Computed values

compound; symmetry; system; method; remark; result
In₂NSb; R3m; +3% shear, axes [0001] and [112̄0]; r²SCAN; -; "average DOS within approximately ±0.2 eV of the Fermi level 0.277 states/eV per atom; ⟨vF⟩ 5.096 10⁵ m/s; strain-induced change in total energy 0.978 meV atom⁻¹; τ_shear 0.430 GPa"
La₂Rh₄NiAs₃; P4̄m2; -; GGA-PBEsol; -; average DOS within approximately ±0.2 eV of the Fermi level 0.800 states/eV per atom
Hf3RuRh2; P4/mmm; at 16 GPa; LDA; -; average DOS within approximately ±0.2 eV of the Fermi level 0.747 states/eV per atom
Yb₂AgAuIn₄; Amm2; -; r²SCAN; doubtful: the average over energy may be far from the value at the Fermi level itself, and can even change the other way; average DOS within approximately ±0.2 eV of the Fermi level 2.092 states/eV per atom
Ba₂TiNbO₆; P4/mmm; +1.12% shear, axes [100] and [001]; r²SCAN; -; "average DOS within approximately ±0.2 eV of the Fermi level 0.213 states/eV per atom; strain-induced change in total energy 0.558 meV atom⁻¹; τ_shear 1.193 GPa"
Ag7Cu; Fm-3m; -; LDA (VWN); -; average DOS within approximately ±0.2 eV of the Fermi level 0.286 states/eV per atom
RuNiPtGa; F4̄3m; constrained to the RuNiPtAl lattice; LDA; -; "average DOS within approximately ±0.2 eV of the Fermi level 1.448 states/eV per atom; ⟨vF⟩ 1.655 10⁵ m/s; largest on-site spin moment 0.000 μ_B"
NdPt₂Zn₃; P6/mmm; -; rMS-RPBEl; doubtful; "average DOS within approximately ±0.2 eV of the Fermi level 0.930 states/eV per atom; spin polarisation near the Fermi level 52.42 %"
CaNi3Si2; P6/mmm; +2% biaxial strain in the (10-10) plane; WC; -; average DOS within approximately ±0.2 eV of the Fermi level 0.635 states/eV per atom
NaCl-type GaTe; -; -; LDA; -; "average DOS within approximately ±0.2 eV of the Fermi level 0.409 states/eV per atom; ⟨vF⟩ 11.21 10⁵ m/s"
Au₃In; I4/mmm; -; MS2; -; "average DOS within approximately ±0.2 eV of the Fermi level 0.311 states/eV per atom; ⟨vF⟩ 11.41 10⁵ m/s"
FeRh2Al4; I4/mmm; -; r²SCAN; -; "average DOS within approximately ±0.2 eV of the Fermi level 0.361 states/eV per atom; GH 101.0 GPa; Hill Young's modulus EH 253.8 GPa; elastic stiffness c11 292.7 GPa; elastic stiffness c12 110.4 GPa; elastic stiffness c13 117.3 GPa"
IrCo3; Pm-3m; -; GGA-PBEsol; doubtful; "average DOS within approximately ±0.2 eV of the Fermi level 1.384 states/eV per atom; spin polarisation near the Fermi level -32.59 %"
TaCo₃B₂; P6/mmm; -; HSE; -; average DOS within approximately ±0.2 eV of the Fermi level 0.299 states/eV per atom
La₄InSnGe₄; P4/m; -; GGA-PBEsol; doubtful; average DOS within approximately ±0.2 eV of the Fermi level 0.458 states/eV per atom
TiNiB; P3̄m1; constrained to the TiAuB lattice; TPSS; -; average DOS within approximately ±0.2 eV of the Fermi level 0.699 states/eV per atom
CrCo₃S₄; P4̄3m; +2% (001) biaxial strain, out-of-plane dimension fixed; optB88-vdW; doubtful: the average over energy may be far from the value at the Fermi level itself, and can even change the other way; average DOS within approximately ±0.2 eV of the Fermi level 0.984 states/eV per atom
Lu₂AlSi₂; Immm; -; r2SCAN+SOC; -; average DOS within approximately ±0.2 eV of the Fermi level 0.418 states/eV per atom
Mg₂Sc₂Ti; I4/mmm; -; GGA-PBEsol; -; "average DOS within approximately ±0.2 eV of the Fermi level 0.870 states/eV per atom; GH 34.49 GPa; Hill Young's modulus EH 85.83 GPa; elastic stiffness c11 113.3 GPa; elastic stiffness c12 11.22 GPa; elastic stiffness c13 43.51 GPa"
Rh₃Zn; Imm2; (100) biaxial strain, ε = -0.75%; GGA-PBEsol; -; "average DOS within approximately ±0.2 eV of the Fermi level 0.678 states/eV per atom; ⟨vF⟩ 4.254 10⁵ m/s; strain-induced change in total energy 2.349 meV atom⁻¹; avg. in-plane stress (+ = tension) -3.538 GPa"
Co4CdIn3; P4/mmm; -; GGA-PBEsol; -; "average DOS within approximately ±0.2 eV of the Fermi level 0.630 states/eV per atom; GH 66.87 GPa; Hill Young's modulus EH 175.0 GPa; elastic stiffness c11 201.8 GPa; elastic stiffness c12 131.3 GPa; elastic stiffness c13 124.2 GPa"
RuZr₂N; Immm; constrained to the TiZr₂N lattice; LDA; -; "average DOS within approximately ±0.2 eV of the Fermi level 1.003 states/eV per atom; ⟨vF⟩ 2.351 10⁵ m/s"
RuPtRhAl; F4̄3m; constrained to the RuPtNiAl lattice; GGA-PBEsol; doubtful: the average over energy may be far from the value at the Fermi level itself, and can even change the other way; average DOS within approximately ±0.2 eV of the Fermi level 1.347 states/eV per atom
Ba2V2O5; P4/mmm; -; SCAN; -; average DOS within approximately ±0.2 eV of the Fermi level 0.439 states/eV per atom